Calculated properties

Task: estimate the r²SCAN result for the (10-10) surface of intermetallic Ta2Nb (P-3m1) (16.1 Å slab).
Answer: share of 193 nm light that the free film absorbs 25.38 %

Task: estimate the r²SCAN+rVV10 result for a neutral Ge vacancy (V_Ge) in Ge1 Na2 O5 Ti1 (P4/nmm) (supercell size: 36 atoms).
Answer: calculated gap between filled and empty levels 1.410 eV

Q: What does HSE06 give for substitutional As on the Be site (As_Be) in intermetallic Be2Hf (P6/mmm) (1 out of 24) (remark: doubtful: it includes the strain energy of another functional's geometry)?
A: The substitution energy is -2.5 eV.

Q: What does LDA give for substitutional Cl on the Se site (Cl_Se) (next to 2 Mo and 1 Sn) in a sheet of SnMoSe4 (tin molybdenum selenide) (1 out of 24) (remark: doubtful: it includes the strain energy of another functional's geometry)?
A: The substitution energy is -0.6 eV.